DFT results

[rev-vdW-DF2] SiCl2/δ-Ni2Si(100) (Ni-terminated, axes b < a < c): ΔZPE of adsorption = 0.04 eV, net Bader charge of the adsorbate = 0.04 e, work function change upon adsorption at one adsorbate per 1.05 nm² = 0.24 eV, upper end of the adsorbate's harmonic vibrational spectrum = 499 cm^-1
[PBEsol (partly with r2SCAN force constants) + T-matrix and Boltzmann transport] zinc-blende GaAs in F-43m, Br on As's site, charge +2, no free-carrier scattering, 1e20 defects/cm³ (remark: the same calculation in r2SCAN missed its lab check on dopants that give free carriers; the defect's scattering is probably a little low): ⟨τph-def⁻¹⟩ at 0.5 THz = 0.065 ns⁻¹, ⟨τph-def⁻¹⟩ at 1 THz = 1.4 ns⁻¹, ⟨τph-def⁻¹⟩ at 1.5 THz = 14 ns⁻¹, ⟨τph-def⁻¹⟩ at 2 THz = 35 ns⁻¹, ⟨τph-def⁻¹⟩ at 3 THz = 54 ns⁻¹, ⟨τph-def⁻¹⟩ at 4 THz = 100 ns⁻¹
[r2SCAN+rVV10] (001)-oriented silicon with a chemisorbed hydrogen adlayer (2×1 reconstruction), reaction SiH3CH3(g) + H* → SiH2CH3* + H2(g) (exchange with a surface group; the two bonds swap partners) at a surface Ge atom next to Si, calculated in a cell of 2.36 square nanometers: ΔZPE (adsorbed reactants → transition state) = -0.05 eV, ΔZPE‡ relative to the separated reactants = -0.02 eV, ZPE correction to the pre-reaction adsorption energy = 0.03 eV, ZPE correction to the reaction energy from separated reactants to separated products = -0.11 eV
[HSE06 on r2SCAN geometries] am-Ga2O3, O atom (bonded to 3 Ga at 1.91 to 1.95 Å), non-defective cell, melt-quench realization 3 (remark: such values missed their lab check; a learned potential made the glass; the sign means little, as η is near 1): NQCC C_Q for ¹⁷O = 4.16 MHz
[PBEsol on r2SCAN geometries] initially clean W(110) surface with H at a coverage of 14.2 × 10¹⁴ cm⁻², recoil ejection of W from the surface, kick along the outward normal to the W atom, which has 10 W-W and 3 W-H bonds to the surface and lies 1.10 Å below the highest atom, 0.85 nm² cell at 0 K (remark: the same calculation in r2SCAN missed its lab check on differences between elements' cohesive energies; the free atom's calculated spin isn't the real one's): single-point removal energy of neutral W with no geometry optimization = 11.41 eV
[r²SCAN] alpha-quartz silica, Cu interstitial neighboring a B-for-Si substitution (Cu_i–B_Si), minimum-energy configuration at every charge state (remark: the supercell may bias an open shell's anisotropy; not checked against measurements): rate of change of the formation energy with equibiaxial tensile strain in (001), charge +1, Fermi level at the top of the valence band = 9 meV/%, strain derivative of the defect formation energy for uniaxial stress along [100] (tensile strain positive), charge state +1, EF at the VBM, minimum over defect orientations = -23 meV/%, strain coefficient of the formation energy (tension positive) for uniaxial loading along [100] with free lateral relaxation, most positive over orientations, charge +1, Fermi level at EV = 27 meV/%
[r2SCAN+rVV10] NiCp2 adsorbed on β-Si3N4(0001) with 6.0 NH2 and 6.0 NH per nm², not dissociated, surface concentration 0.67E14 cm-2 (remark: not checked against measurements): adsorption energy, defined as E(adsorbate/surface) − E(surface) − E(free adsorbate) = -0.52 eV
[harmonic transition-state theory on r2SCAN+rVV10//rev-vdW-DF2] the reaction SiH2Cl* → SiH2* + Cl* on Si-terminated hexagonal MoSi2(10-11) (remark: the same calculation in rev-vdW-DF2 missed its lab check on barriers; the path may rise further; only an estimate, as no saddle converged): 300 °C reverse rate constant per site at unit coverages, log10(k/s⁻¹) = 6.0
[PBEsol + harmonic transition-state theory on rescaled r2SCAN geometries and vibrations] TaSi2 (tantalum disilicide) in P6_222, interstitial F (F_i) diffusion, direction of maximum diffusivity, only weakly anisotropic, in 1 bar F2, extrapolated from the dilute limit ignoring compound formation (remark: not checked against measurements): log10 P (permeability in atoms/m/s, T = 100 °C) = -3.3, log10 P (permeability in atoms/m/s, T = 400 °C) = 6.1, log10 P (permeability in atoms/m/s, T = 800 °C) = 10.6
[PBEsol] S at the Σ3 (111)[1-10] symmetric tilt grain boundary in bcc Mo, one solute atom per 0.69 nm² (remark: the same calculation in r2SCAN missed its lab check): E_seg at the most favorable segregation site, relative to a substitutional site in bulk Mo (negative if bound) = -2.00 eV
[r2SCAN on r2SCAN+rVV10 geometries] porous organosilicate glass (SiCOH) with two methyl groups to three Si (modelled as Si27C18O45H54), reaction Si-O + HF → Si-F + H-O of one molecule with one Si-O bond, at one 1.63 Å bond picked for a low product, with the attacked Si bonded to 3 O and 1 C, and the leaving O to 2 Si at an angle of 138° to the bond (remark: not checked against measurements; the glass is a bond-switching model): energy of the molecular precursor state relative to the gas-phase molecule plus the empty glass = -0.29 eV
[r2SCAN on r2SCAN+rVV10 geometries] 0.25 ML O(fcc)/Ir(111)-(2×2), As atom (bonded to 3 H, and to Ir of the surface) of intact adsorbed AsH3, surface concentration Γ = 0.98 nm⁻²: ground-state Bader charge of As = 0.93 e, As Bader charge (core-hole state, incl. hole charge) = 0.53 e, ΔN_Bader of the adsorbate (core-hole state minus ground state, overestimates charge transfer) = 0.72
[r²SCAN] Ge-doped m-ZrO2 (P21/c), 6.25 cat% Ge, lattice-matched to the polar phase's (111) plane under +3% biaxial strain, own minimum-energy orientation, cation disorder from a single Zr30Ge2O64 SQS (remark: not checked against measurements): minimum pseudocubic lattice parameter = 5.007 Å, intermediate edge length of the pseudocubic cell = 5.218 Å, largest pseudocubic lattice parameter = 5.330 Å
[HSE06] O vacancy with added Cl near the amorphous HfO2/amorphous InGa3Zn2O8 interface, 0.7 Å deep in a-InGa3Zn2O8, measured from interface 1 (remark: one site in one model; a nearby site is lower; a lower state of another sort isn't counted; a lower structure may be missing; not checked against measurements): detachment energy of chlorine as a free atom when the Fermi level lies at the valence band edge of amorphous InGa3Zn2O8 = -0.26 eV, detachment energy of chlorine as a free atom when the Fermi level lies at midgap of amorphous InGa3Zn2O8 = 1.17 eV, binding energy of Cl relative to a free Cl atom (positive if bound), Fermi level at the CBM of amorphous InGa3Zn2O8 = 2.61 eV
[LC-ωPBE-D3(BJ)/SMD//B3LYP-D4] the aqueous cleavage of the Ge-H bond of Ge(GeH3)2F-H (a cluster model of germanium) by F⁻, 3 further explicit waters, etchant at 1 mol/L, associative path (remark: this method missed its lab check; a structure keeps a stray imaginary mode): ΔG of the product complex vs. separated reactants (25 °C) = 18.7 kJ mol⁻¹
[HSE06] substitutional Pb on the B site (Pb_B) in freestanding monolayer h-BN (remark: a charge is only barely stable; such values missed their lab check): E(1+/0) - E_VBM = 0.01 eV, ε(+1/0) − E_vac = -6.56 eV